First-principles data

| formula | symmetry | case | theory | result | expt. |
|---|---|---|---|---|---|
| ferrous oxide (FeO) | Fm3̄m, #225 | (001)-plane biaxial strain: -1% | PW91 | net magnetization 2.0 μB/atom | - |
| CsCl-type MnRh | - | - | DFT-PBE | density of states N(E) averaged over approximately EF ± 0.2 eV 0.762 states/eV per atom; spin polarization P close to the Fermi level 77.13 %; largest local spin magnetic moment μ_spin 3.399 μB | MnRh (tetragonal CuAu (L1_0) type, P4/mmm): ordered moment 2.3 μB (for Mn, 77 K, neutron diffraction) |
| AgNbS₃ | R3c, #161 | - | DFT-PBEsol | cell length a 6.338 Å; c-axis lattice parameter 16.92 Å; crystal density 5.025 g/cm³; average nearest-neighbor distance 2.364 Å; smallest first-neighbour distance of niobium 2.320 Å; maximum first-shell bond length around niobium 2.616 Å | - |
| TiNb₂TaSi₄ | Pmm2, #25 | -2% [100] uniaxial strain | DFT-PBEsol | cell length a 3.284 Å; b 7.913 Å; c-axis lattice parameter 4.714 Å; crystal density 7.144 g/cm³; average nearest-neighbor distance 2.613 Å; smallest first-neighbour distance of silicon 2.591 Å | - |